First-principles data

hydroxylated anatase TiO2(001), with 4.7 terminal OH per nm², surface Ti atom (bonded to 5 O, and to F of the adsorbate; 1.7 Å below the adsorbate-free surface's top heavy atom; Ti-O 1.75 to 2.14 Å, Ti-adsorbate F 2.03 Å) beside intact adsorbed MoF6, coverage 0.78 per nm² / PBEsol ΔSCF on r2SCAN+rVV10 geometries (remark: its lab check passed, but had no case like this; the real surface's full reconstruction is left out; its calibration, in a metal, may not carry over; at best metastable, as a reacted form is lower; less sure for a transition metal in a compound) / Ti 2p3/2 binding energy (referenced to the vacuum level of the adsorbate-free surface, calibrated to one measured line) 463.07 eV
bare C54-TiSi2(001), surface Ti atom (bonded to 8 Si, and to Si and Br of the adsorbate; level with the adsorbate-free surface's top heavy atom; one of 2 alike) beside reacted SiBr4 (split into Br2Si (on Si and Ti) and 2 × Br (on Ti)), coverage 0.64 per nm² / RPBE ΔSCF on r2SCAN+rVV10 geometries (remark: its lab check passed, but had no case like this; the thin slab distorts; the surface is metastable, as it has a lower form; its calibration, in a metal, may not carry over; other products may be lower) / Ti 2p3/2 binding energy (referenced to the Fermi level, calibrated to one measured line) 453.79 eV
fully NH-covered TiN(111), with NH on the N sites that continue the bulk lattice, surface Ti atom (bonded to 3 N, and to 2 F of the adsorbate; 1.0 Å above the adsorbate-free surface's top heavy atom) beside reacted ClF3 (split into ClF2 (on Ti) and F (on Ti)), adsorbed at a surface density of 1.08 × 10¹⁴ per cm² / RPBE ΔSCF on r2SCAN+rVV10 geometries (remark: its lab check passed, but had no case like this; an idealized termination; its calibration, in a metal, may not carry over; other products may be lower) / Ti 2p3/2 binding energy (referenced to the Fermi level, calibrated to one measured line) 456.01 eV